DFT results

r2SCAN gives GaMg8Sb7F40 (P1) a density ρ of 4.12 g/cm3, a ΔE vs. competing phases of 49 meV atom⁻¹ and a cohesive energy per atom of 4.28 eV/atom.
RPBE predicts that the (112) surface plane of InPd5As (P4/mmm) has a RPBE E_ads(H2S, molecular) of -0.36 eV.
r2SCAN+rVV10 predicts that Hg2CdTe3 (Cmc21) has a density ρ of 7.14 g/cm3, a ΔE vs. competing phases of 10 meV atom⁻¹ and a cohesive energy per atom of 1.99 eV/atom.
r2SCAN predicts that IrSi64 (R-3m) has a modulus of elasticity in shear of 60 GPa and a Young modulus of 149 GPa.
r2SCAN+U+rVV10 predicts that CaMo2O4 (Fd-3m) has a modulus of elasticity in shear of 22 GPa and a Young modulus of 63 GPa.
HSEsol gives Nd8Ag7LiCs16Br48 (Fm-3m) a density ρ of 4.55 g/cm3 and a ΔE vs. competing phases of 18 meV atom⁻¹.
HSE06+D3 gives Sn8S7C8N8SeF8 (Cm) a theoretical SOC-corrected band gap of 3.49 eV, a density ρ of 3.45 g/cm3 and a ΔE vs. competing phases of 300 meV atom⁻¹.
r2SCAN gives In2CuLiSe4 (I-4) a cell volume per atom of 25.3 Å³/atom.
r2SCANh predicts that MgSiSbP (I212121) has a ΔEf of -0.28 eV/atom.
r2SCAN predicts that the (100) surface plane of Ga8Cu3Ca3 (Immm) has a specific surface energy of 1.02 J m-2.
r2SCAN+rVV10 gives the (001) surface plane of CuAg2SbSe4 (I-42m) a specific surface energy of 0.41 J m-2.
r2SCAN predicts that a neutral missing gallium atom (V(Ga)) in Ga3AgMg2 (Cmcm) (gallium-rich environment) has an E_form of -0.08 eV.
r2SCAN gives W3Nb5 (P4/mmm) a ΔEf of -0.03 eV/atom.
r2SCAN+rVV10 gives the (101) surface plane of tetragonal bismuth titanate (remark: a learned potential puts a cut that couldn't be used 0.13 J/m² lower; the crystal distorts in a learned potential) an EA (semi-local DFT) of 3.41 eV and an ionization potential (semilocal DFT) of 5.46 eV.
r2SCAN predicts that a neutral missing sulfur atom (V(S)) in Ca2GeS4 (Pnma) has a ΔM_tot per vacancy of 0.00 Bohr magnetons.
r2SCAN+rVV10 gives Ag3ScP2O8 (C2/m) an electron DOS mass of 0.59 m0, a valence-band DOS effective mass of 9.75 m0, a smallest vertical gap to the next band up among states near the conduction band edge of 2.17 eV, an electron effective mass in the lightest direction of 0.49 m0, a maximum directional electron effective mass of 0.78 m0 and a splitting between the spin-up and spin-down conduction band minima of 0.00 eV.
r2SCAN+rVV10 predicts that CuGe2P3 (Cc) has a density ρ of 4.41 g/cm3, a ΔE vs. competing phases of -36 meV atom⁻¹ and a cohesive energy per atom of 3.95 eV/atom. In experiments on CuGe2P3 (phase not stated), the density is 4.318 g/cm³.
r2SCAN+rVV10 gives the (10-13) surface of Cs3P2I9 (P-3m1) a specific surface energy of 0.21 J m-2.
r2SCAN+rVV10 predicts that inverse spinel zinc orthostannate (P4122) has a density ρ of 6.47 g/cm3, a ΔE vs. competing phases of 2 meV atom⁻¹ and a cohesive energy per atom of 4.36 eV/atom. In the lab, Zn2SnO4 (spinel, Fd-3m) shows a density of 6.393 g/cm³ (X-ray density).
r2SCAN predicts that NbZrB3 (Cmcm) has a density ρ of 6.70 g/cm3, a ΔE vs. competing phases of 25 meV atom⁻¹, a cohesive energy per atom of 7.09 eV/atom and a density of states at the Fermi level of 0.15 per eV per atom.
HSE06 predicts that RuAlO4 (P21/c) has a maximum local magnetic moment of 1.53 Bohr magnetons, a magnetization of 0.00 T and a min(E_non-FM) − EFM of -116 meV per magnetic atom.
r2SCAN predicts that La3SbO7 (Cmcm) has a modulus of elasticity in shear of 69 GPa and a Young modulus of 175 GPa.
r2SCAN gives yttrium(III) sulfide (Fddd) a bulk modulus B0 of 53 GPa.
r2SCAN gives B2 FeRh (Pm-3m) a magnetization M of 2.20 μB/atom. Measurements on it find a saturation moment per atom of 1.85 μB (CsCl-type, polycrystal, 52.0 at.% Rh; high-temperature ferromagnetic phase, extrapolated to 0 K, magnetization).